Simulation summary

Task: estimate the r2SCAN result for Ti2MnPdSb2 (R3m).
Answer: G 51.4 GPa, modulus of elasticity in tension 132 GPa, Poisson's ratio 0.28, density ρ 7.21 g/cm^3, B 100 GPa and universal anisotropy index A^U 0.17

Q: What does r2SCAN+rVV10 give for NaNdTe2 (R-3m)?
A: The effective mass of electrons in the (001) plane is 0.39 m_0 and the c-axis electron effective mass is 0.56 m_0.